First-principles data

| Formula | Case | Theory | Remark | Result |
|---|---|---|---|---|
| MoO₂F₂* → MoO₂F* + F* on Mo(110) precovered with 10.7 H/nm² | in-plane cell area 1.12 nm² | RPBE//rev-vdW-DF2 | - | intrinsic activation energy of the surface step, from the adsorbed reactant 0.52 eV; transition-state energy relative to the gas-phase reactant -1.40 eV; difference in gas-referenced transition-state energy between the covered and clean surfaces (covered − clean) 0.62 eV |
| t-phase ZrO₂ (P42/nmc) with 6.25% Sc (cation-site basis) and 1.56% compensating O vacancies (O-site basis) | fully relaxed, single Zr₃₀Sc₂O₆₃ SQS | r²SCAN+rVV10 | not checked against measurements | orientationally averaged ε∞ 5.07 |